Computed values

N4Zr3 (Pnma, no. 62)
functional: r2SCAN with HSE06 band edges
p-type pinning level above the valence band edge: 0.73 eV
depth of the n-type pinning level below EC: -0.24 eV

GeSc2Te4 (C2/m, no. 12)
functional: r2SCAN+rVV10 with HSE06 band edges
p-type pinning level above the valence band edge: 0.26 eV
depth of the n-type pinning level below EC: 0.53 eV

PtSbSi (Pbca, no. 61)
functional: r2SCAN with HSE06 band edges
p-type pinning level above the valence band edge: -0.60 eV
depth of the n-type pinning level below EC: -0.48 eV

K2Te3 (Pnma, no. 62)
functional: r2SCAN+rVV10 with HSE06 band edges
p-type pinning level above the valence band edge: -0.53 eV

Li4Ca2MgSi2N6 (C2/m)
functional: r2SCAN with HSE06 band edges
p-type pinning level above the valence band edge: 1.26 eV
depth of the n-type pinning level below EC: 1.67 eV

As2Ba3O8 (R-3m, no. 166)
functional: r2SCAN with HSE06 band edges
p-type pinning level above the valence band edge: 1.38 eV
depth of the n-type pinning level below EC: 1.45 eV

F6GaK2Li (Fm-3m, no. 225)
functional: r2SCAN with HSE06 band edges
remark: only lower bounds
p-type pinning level above the valence band edge: 0.35 eV
depth of the n-type pinning level below EC: 1.95 eV

ordered Cd0.75Zn0.25O (Pmn21, no. 31)
functional: r2SCAN with HSE06 band edges
p-type pinning level above the valence band edge: 0.34 eV
depth of the n-type pinning level below EC: -2.29 eV

BaGeF6 (R-3m)
functional: r2SCAN with HSE06 band edges
remark: only lower bounds
p-type pinning level above the valence band edge: 0.11 eV

F6NiSr (R-3m, no. 166)
functional: r2SCAN with HSE06 band edges
remark: only lower bounds
p-type pinning level above the valence band edge: 0.15 eV

pucherite (BiO4V)
functional: r2SCAN with HSE06 band edges
remark: only lower bounds
p-type pinning level above the valence band edge: 1.55 eV
depth of the n-type pinning level below EC: 0.41 eV

SnGeTe2 (R3m)
functional: r2SCAN+rVV10 with HSE06 band edges
p-type pinning level above the valence band edge: -0.26 eV
depth of the n-type pinning level below EC: 0.38 eV